[HSE06] Pd3Cu7 (space group C2/m), +2.4% uniaxial strain along [001]: atomic volume = 13.1 Å3/atom
[PBEsol] Ca4HgPb2 (space group R-3m): lattice parameter along the a axis = 5.364 angstrom, unit cell dimension c = 26.22 angstrom, ρ_calc = 5.912 g/cc, average nearest-neighbor distance ⟨d_NN⟩ = 3.258 angstrom
[r2SCAN] NaMg2Zn2Bi3 (space group R-3m): electronic density of states near the Fermi level (within about 0.2 eV) = 0.019 states/eV per atom
[BLYP] PdNiSn4 (space group P4/mmm): atomic volume = 24.1 Å3/atom
[HSE06+D3(BJ)] monoclinic C34H24S2 (space group C2/c, monoclinic): enthalpy of formation = 0.03 eV atom⁻¹
[r2SCAN] HfS2, sheet: electron effective mass m* = 0.45 m_e
[MACE-MPA-0 (machine-learned potential)] orthorhombic Hf2V2SiGe (space group Cmmm, orthorhombic): atomic volume = 16.3 Å3/atom
[BEEF-vdW] trigonal Sc2H2FBr3 (space group P3m1, trigonal): atomic volume = 18.4 Å3/atom
[HSE06] C3H9Br2IS (space group C2/c): theoretical smallest valence-to-conduction band gap at the same k-point = 3.532 eV
[rev-vdW-DF2] monoclinic ZrNbSe4 (space group P2/m, monoclinic), +1.5% uniaxial strain along [001]: atomic volume = 23.3 Å3/atom
[OFR2] tetragonal AgNaIn2Se4 (space group I-42m, tetragonal): atomic volume = 28.4 Å3/atom
[SevenNet-l3i5 (machine-learned potential)] rhombohedral Cd2STe (space group R3m, rhombohedral), R3m order with 50% unlike pairs: E_rel (reference: R3m ordering, 25% unlike pairs) = 1.243 meV/atom
[MACE-MPA-0 (machine-learned potential)] rhombohedral Ta7Cr6 (space group R-3m, rhombohedral) (remark: without LO-TO splitting): highest phonon wavenumber at q = 0 (without LO–TO splitting) = 250 cm-1
[PBEsol+D3] hexagonal Cu7Ag (space group P-6m2, hexagonal), +1.5% biaxial strain in the (10-10) plane, other dimensions held: theoretical energy gap = 0.00 eV
[r2SCAN] orthorhombic BiTaO4 (space group Cmc21, orthorhombic): ρ_calc = 9.027 g/cc, average nearest-neighbor distance ⟨d_NN⟩ = 2.018 angstrom, lattice parameter along the a axis = 3.929 angstrom, unit-cell parameter b = 15.16 angstrom, unit cell dimension c = 5.607 angstrom, mean distance between the tantalum site and the 6 closest atoms = 1.990 angstrom; vs experimental value: BiTaO4 (phase not stated): density 9.149 g/cm³ (from XRD lattice parameters)
[HSE06] 36H-SiC (space group P3m1, trigonal), +1% biaxial strain in the (0001) plane: theoretical energy gap = 2.67 eV; vs experimental value: unstrained SiC (2H, P63mc): band gap 3.2 eV